First-principles data

With r2SCAN, we obtain for the (210) face of Sr$_{3}$NF$_{3}$ (Pm$\bar{3}$m) (outermost layer SrN (out of Sr$_{2}$NF), subsurface SrF (out of SrF$_{2}$) and Sr$_{2}$NF, from the bulk band edges) an electron affinity (EA) of 0.62 eV. Calculations on C on O's site in La2SiO5 (P21/c) (site 4e at 0.29 0.07 0.37) with r2SCAN with HSE06 band edges yield an E(4+/3+) - E$_{VBM}$ of 2.55 eV, an E$_{CBM}$ - E(4+/3+) of 3.68 eV, an E(3+/2+) - E$_{VBM}$ of 3.01 eV, an E$_{CBM}$ - E(3+/2+) of 3.23 eV, an E(−/2−) - E$_{VBM}$ of 3.75 eV and an E$_{CBM}$ - E(−/2−) of 2.48 eV. Calculations on a Bi-on-Ge antisite defect in Bi$_{4}$Ge$_{3}$O$_{12}$ (I$\bar{4}$3d) with HSE06 yield an E(−/3−) - E$_{VBM}$ of 3.72 eV and an E$_{CBM}$ - E(−/3−) of 1.24 eV. With r2SCAN with HSE06 band edges, we obtain for a N-on-Se substitution in Ga$_{2}$Ag$_{2}$SeS$_{3}$ (C2) an E(0/−) - E$_{VBM}$ of 0.59 eV and an E$_{CBM}$ - E(0/−) of 1.44 eV. Calculations on Ti$_{3}$HfO$_{8}$ (P$\bar{1}$) with r2SCAN yield a formation energy per atom of -3.40 eV per atom. Calculations on PdTi$_{6}$Sb (Pm$\bar{3}$) with r2SCAN yield a net spin moment of 0.00 μB/atom. Calculations on a Sc vacancy in Ga$_{7}$ScN$_{8}$ (Cm) with r2SCAN with HSE06 band edges yield a number of unpaired spins in charge state +3 of 0.00, a number of unpaired spins in charge state +1 of 0.00, a number of unpaired spins in charge state 0 of 3, a number of unpaired spins in charge state -1 of 2, a number of unpaired spins in charge state -2 of 1 and a number of unpaired spins in charge state -3 of 0.00. Calculations on a randomly mixed alloy of Pd$_{3}$Si$_{0.5}$P$_{0.5}$ (Pnma) with r2SCAN yield a formation energy per atom of -0.56 eV per atom. With r2SCAN+rVV10, we obtain for the (010) face of PdK$_{2}$Se$_{2}$ (Immm) (outermost layer Se, subsurface K$_{2}$Pd) a surface formation energy of 0.61 J m⁻². Calculations on a complex of a B-on-Si substitution and an O-on-N antisite defect in sinoite (Si$_{2}$N$_{2}$O) with HSE06 (remark: some electrons of O_N(-3) may be the host's own) yield a binding energy E$_{b}$ (energy cost of separating the pair) for Fermi level at the conduction band minimum of -1.14 eV. Calculations on an isolated Si impurity in CrHfP (Pnma) with r2SCAN (remark: it replaces P; with a chemical potential of -2.32 eV for the replaced atom) yield an impurity solution energy relative to its pure element of -1.46 eV. Calculations on the (100) surface of Bi6ZnO8(SO4)2 (C2) (ending in O over O) with r2SCAN yield a calculated band gap at the surface of 3.20 eV. Calculations on the (001) face of ThGeSe (I4/mmm) (outermost layer Se, subsurface Th) with r2SCAN yield an outward displacement of the outermost Se atoms relative to the slab centre of 0.07 angstrom. Calculations on a N-on-Te substitution in Ag$_{5}$CsTe$_{3}$ (P4$_{2}$/mnm) (Wyckoff position 8i (0.18, 0.61, 0), at the chemical potential limit that most favours the defect) with r2SCAN+rVV10 with HSE06 band edges (remark: further charges may be stable) yield a defect formation energy of the +1 charge state for E$_{F}$ at the valence band edge of 5.27 eV and a defect formation energy of the -1 charge state for E$_{F}$ at the valence band edge of 5.00 eV. Calculations on a randomly mixed alloy of Y$_{0.75}$Sc$_{0.25}$VO$_{4}$ (I4$_{1}$/a) with HSE06 yield a calculated band-gap energy of 4.35 eV. With HSE06, we obtain for a complex of substitutional Ga and substitutional Sb in diamond cubic Si (Fd$\bar{3}$m) a M$_{tot}$ (q = 0) of 0 μB.